H2PdSr in R-3m, rhombohedral; PET-OMat-S (machine-learned potential); lowest zone-center optical phonon frequency (negative if imaginary) 90.33 cm⁻¹
CdO3Zn2 in P6_3mc, hexagonal; r²SCAN; lowest zone-center optical phonon frequency (negative if imaginary) 27.27 cm⁻¹; directionally averaged lattice thermal conductivity κL at 300 K 12.03 W m-1 K-1; lattice thermal conductivity κ⊥ (normal to c) at 300 K 14.32 W m-1 K-1; κL,c(300 K) 7.441 W m-1 K-1; average κL at 300 K (isotopically pure) 12.71 W m-1 K-1
Cu2HgPbSe4 in I-42m, tetragonal; GGA-PBEsol; lowest zone-center optical phonon frequency (negative if imaginary) 38.73 cm⁻¹
AsMg2Pt3 in R-3m, rhombohedral; GGA-PBEsol; lowest zone-center optical phonon frequency (negative if imaginary) -48.52 cm⁻¹
Ag2BaSi2 in I4/mmm, tetragonal, (110)-plane biaxial strain: -1%; HSE; lowest zone-center optical phonon frequency (negative if imaginary) 71.17 cm⁻¹
SeSn3Te2 in R32, rhombohedral; HSE; lowest zone-center optical phonon frequency (negative if imaginary) -102.5 cm⁻¹
YAgP in P-6m2; GGA-PBEsol; lowest zone-center optical phonon frequency (negative if imaginary) 82.22 cm⁻¹
Sc2SiTe in R-3m; r²SCAN; lowest zone-center optical phonon frequency (negative if imaginary) 134.4 cm⁻¹
CdNa2STe in P3m1, trigonal, under +1.12% shear between [1-100] and [0001]; r²SCAN; lowest zone-center optical phonon frequency (negative if imaginary) 75.65 cm⁻¹
Cu2Si2Y in I4/mmm, tetragonal; GGA-PBEsol; lowest zone-center optical phonon frequency (negative if imaginary) 119.9 cm⁻¹
Nb2V4N3 in C2; GGA-PBEsol; lowest zone-center optical phonon frequency (negative if imaginary) 168.7 cm⁻¹
Fr2CuCl5 in P4/mmm; GGA-PBEsol; lowest zone-center optical phonon frequency (negative if imaginary) 39.55 cm⁻¹